We ran scalar-relativistic LDA on the isolated neutral N–Ta diatomic system (lowest state identified, atoms colliding head-on, vs. initial relative kinetic energy) (remark: not checked against measurements; lacks spin-orbit coupling, which matters here) and found that its minimum approach distance at an energy of 1 eV is 1.270 Å, its minimum approach distance at an energy of 3 eV is 1.242 Å, its minimum approach distance at an energy of 10 eV is 1.165 Å, its minimum approach distance at an energy of 30 eV is 1.035 Å and its minimum approach distance at an energy of 100 eV is 0.844 Å.